InGa2AlP4 (space group No. 6) by r2SCAN -> cell parameter a 6.824 Å, unit cell dimension b 3.937 Å, cell parameter along the c axis 6.837 Å, ρ 3.884 g/cc, mean nearest-neighbour (NN) spacing 2.385 Å, lattice angle β of the conventional cell 109.4 degrees